Simulation summary

CH2CH* → CH2* + CH* on the Si-terminated ZrSi2(021) surface (c < a < b) was studied in optB88-vdW//rev-vdW-DF2 (remark: the same calculation in rev-vdW-DF2 missed its lab check), where its activation barrier relative to the adsorbed reactant equals 0.96 eV. HN(CH3)2* dissociation to CH3NHCH2* + H* at the (110) surface of molybdenum was studied in rev-vdW-DF2, where its carbon-hydrogen distance in the activated complex (bond being broken) equals 1.51 Å, its modulus of the imaginary harmonic frequency of the transition structure on a rigid slab equals 1048 cm-1, its net adsorbate charge at the transition state from Bader analysis equals -0.33 e and its zero-point energy correction to the forward activation energy equals -0.17 eV. gaseous IrO(OH) (name: hydroxooxoiridium) was studied in ωB97X-D3(BJ), where its zero-point energy correction equals 0.430 eV. the gas-phase oxidative addition CuCl + SiH4 → CuH(SiH3)Cl was studied in ωB97X-D3(BJ) (remark: a species has a lower, rearranged form; a species is a high-lying triplet, not what would really form), where its product Si-H distance for the bond that was broken equals 3.91 Å, its Mayer bond order of the broken Si-H bond in the product equals 0.00, its interatomic distance R(Cu-Si) of the newly created bond in the product equals 2.49 Å, its Mayer bond order of the product's new copper–silicon bond equals 0.50, its interatomic distance R(Cu-H) of the newly created bond in the product equals 1.52 Å and its Mayer bond order of the product's new copper–hydrogen bond equals 0.77. The reaction ZrCl* + 3 F* → ZrF3Cl(g) at the added Zr atom (originally bonded to 6 F) on β-ZrF4(100) plus one ZrF4 formula unit (1.54 nm² cell) was studied in HSE06-D3(BJ)//r2SCAN+rVV10 (remark: not checked against measurements), where its energy change on desorption of the etch product equals 1.58 eV. Within a mean-field microkinetic model on RPBE//rev-vdW-DF2 (worse than guessing on published processes), thermal ALD of Ir on Ir(111) from Ir(C2H4)2(acac), then AlH3(N(CH3)3) (doses: 10 Pa for 2 s then 100 Pa for 10 s, with 5 s purges, acac: acetylacetonate) (remark: this model missed its lab check; the model has no sink for the precursor's carbon, so any that stays limits growth; no growth of Ir, with solid IrAl favoured; that may be false, as this functional puts deposition too far uphill) is found to have a net per-cycle Ir growth at 100 °C of 0.00 atoms/nm². Within DFT (r2SCAN), an O atom (bonded to 1 In and 3 Zn at 1.93 to 2.11 Å) in a-InGaZnO4 at a low density of 5.53 g/cm³ (defect-free, quenched sample 4) (remark: such values missed their lab check; a learned potential made the glass) is found to have a C_Q(¹⁷O) of 2.02 MHz and an electric-field-gradient (EFG) asymmetry η of 0.32. Within B2GP-PLYP-D3(BJ)//ωB97X-D3(BJ), gaseous BCl(NH3) (name: amminechloroboron) (remark: not checked against measurements; the ion is at best metastable) is found to have a vertical detachment energy (VDE) of the anion as a loosely bound fragment complex of 1.74 eV. An arsenic-on-indium substitution (AsIn) in InN (charge +2, no free-carrier scattering, 1e20 defects/cm³, averaged over directions) was studied in HSE06 (partly with r2SCAN force constants) + T-matrix and Boltzmann transport (remark: the same calculation in r2SCAN missed its lab check on dopants that give free carriers; the defect's scattering is probably a little low), where its lattice thermal conductivity at room temperature with a boundary scattering length of 20 nm equals 9.81 W/(m·K), its lattice thermal conductivity at room temperature with a boundary scattering length of 100 nm equals 21.2 W/(m·K) and its lattice thermal conductivity at room temperature with a boundary scattering length of 1000 nm equals 41.5 W/(m·K). diffusion of the interstitial C along the Σ3 (112)[1-10] symmetric tilt grain boundary in CsCl-type NiAl was studied in DFT (r2SCAN) (remark: not checked against measurements), where its migration energy along [1-10] equals 1.28 eV, its migration energy along [11-1] equals 1.47 eV, its lowest-direction migration energy relative to bulk equals 0.85 eV and its migration barrier in the easiest direction minus the bulk's, plus the segregation energy equals -0.31 eV. Within rev-vdW-DF2, C2H2* + O* -> CHC* + OH* on Pt (111) is found to have a carbon-hydrogen distance in the activated complex (bond being broken) of 1.37 Å, a hydrogen-oxygen distance in the activated complex (bond being formed) of 1.25 Å, a modulus of the imaginary harmonic frequency of the transition structure on a rigid slab of 1437 cm-1, a net adsorbate charge at the transition state from Bader analysis of -0.67 e and a zero-point energy correction to the forward activation energy of -0.15 eV. Within rev-vdW-DF2 on r2SCAN+rVV10 geometries, the reaction Si-N + NH3 → Si-NH2 + H-N of one molecule with one Si-N bond in amorphous Si4O5N2 (at one 1.71 Å bond picked as typical, with the attacked Si bonded to 4 N, and the leaving N to 3 Si at angles of 113° and 129° to the bond) (remark: barely checked against measurements; a learned potential made the glass; other bonds change too; probably about 0.2 eV too low, to judge by coupled cluster on molecules; includes the molecule's move from another atom, where it may react more easily; the attacked bond doesn't fully break) is found to have an E_TS − E(lowest state of the molecule beside the bond) of 1.25 eV.